Simulation summary

1. InGa₂P₂As (space group Pmm2, No. 25), sulfur-for-arsenic substitution (S_As) (next to 4 Ga), 1 out of 4: HSE06 (remark: doubtful: it includes the strain energy of another functional's geometry) substitution energy 0.8 eV
2. BaAg₃Te₃ (space group R3̄, No. 148), neutral tellurium vacancy (V_Te), periodic cell with 28 atoms: HISS density of states within about 0.4 eV of the Fermi level 0.380 states/eV per atom
3. In₅AlN₅As (space group P1, No. 1), zinc-for-indium substitution (Zn_In) (site 3 of 5), 1 out of 10: HSE06 density of states within about 0.4 eV of the Fermi level 0.029 states/eV per atom
4. Ruddlesden-Popper Ba2SnO4 (space group I4/mmm), Si substituting for O (next to 1 Sn), 1 in 20: PBEsol net spin moment of the cell 2 μB, largest spin moment on one atom 0.716 μB